Computed values

Formula & Symmetry & System & Functional & Result \\
\hline
Ba$_2$SrTaO$_6$ & C2/m, #12 & - & DFT (LDA) & N(E) within ~0.2 eV of E$_F$ 1.039 states/eV per atom \\
W$_5$Mo$_3$ (10$\bar{1}$0) surface & R32, #155 & 4.1 Å film & DFT-HSE06 & N(E) within ~0.2 eV of E$_F$ 0.734 states/eV per atom \\
Ta$_8$Ag (100) surface & I4/mmm, #139 & 9.6 Å film & DFT-r2SCAN & N(E) within ~0.2 eV of E$_F$ 0.957 states/eV per atom \\
Nb$_2$Se & P4/nmm, #129 & 2D form, 2 layers & r2SCAN+D3(BJ) & N(E) within ~0.2 eV of E$_F$ 0.586 states/eV per atom \\
Zr4NS & I41md & (110) surface, 8.4 Å film & r2SCAN+SOC & N(E) within ~0.2 eV of E$_F$ 0.893 states/eV per atom \\
Ti$_3$Ru (110) surface & P4/mmm, #123 & 4.3 Å film & DFT-r2SCAN & N(E) within ~0.2 eV of E$_F$ 1.194 states/eV per atom \\
Co$_3$Pt$_2$NiSi$_3$ (11$\bar{2}$0) surface & P3m1, #156 & 3.8 Å film & DFT-PBEsol & N(E) within ~0.2 eV of E$_F$ 0.949 states/eV per atom; spin polarization ratio near the Fermi energy -48.38 %; maximum local spin moment 1.463 μB \\
MnHgSe$_2$ (11$\bar{2}$0) surface & R$\bar{3}$m, #166 & 10.0 Å film & DFT-r2SCAN & N(E) within ~0.2 eV of E$_F$ 0.241 states/eV per atom; spin polarization ratio near the Fermi energy 77.30 %; maximum local spin moment 3.698 μB \\